non-crystalline In–Ga–Zn oxide with [In]:[Ga]:[Zn] = 2:1:3, Zn atom (bonded to 4 O; 2.67 Å from the defect) at an O vacancy holding two H (charge 0; as two H on metals; the missing O was bonded to 3 In and 1 Zn; nearest metals In at 2.0 Å, Zn at 2.3 Å, In at 2.5 Å, In at 2.5 Å and Zn at 2.6 Å); LAK on r2SCAN geometries (remark: such values missed their lab check; a learned potential made the glass; the sign means little, as η is near 1); quadrupole coupling C_Q of ⁶⁷Zn 26.7 MHz